GaInPt₂ (P2₁/m, monoclinic) was studied in r2SCAN, where its ⟨ε_2^inter⟩ (λ = 800–2500 nm) equals 18.9, its ⟨σ_abs⟩/V over the 700–1350 nm band for a small sphere in H₂O equals 7.0 μm² per μm³ and its ⟨σ_abs⟩/V over the 400–700 nm band for a small sphere in H₂O equals 16.3 μm² per μm³. Within r2SCAN, Sc₂LaS₄ (Pnma, orthorhombic) is found to have a ⟨ε_2^inter⟩ (λ = 800–2500 nm) of 6.2, a ⟨σ_abs⟩/V over the 700–1350 nm band for a small sphere in H₂O of 11.8 μm² per μm³ and a ⟨σ_abs⟩/V over the 400–700 nm band for a small sphere in H₂O of 3.8 μm² per μm³. Within r²SCAN+rVV10, InCuY (P6̄2m, hexagonal) is found to have a ⟨ε_2^inter⟩ (λ = 800–2500 nm) of 32.7, a ⟨σ_abs⟩/V over the 700–1350 nm band for a small sphere in H₂O of 5.0 μm² per μm³ and a ⟨σ_abs⟩/V over the 400–700 nm band for a small sphere in H₂O of 16.6 μm² per μm³. NbRhGe (Pnma) was studied in r2SCAN, where its ⟨ε_2^inter⟩ (λ = 800–2500 nm) equals 43.1, its ⟨σ_abs⟩/V over the 700–1350 nm band for a small sphere in H₂O equals 3.3 μm² per μm³ and its ⟨σ_abs⟩/V over the 400–700 nm band for a small sphere in H₂O equals 11.5 μm² per μm³.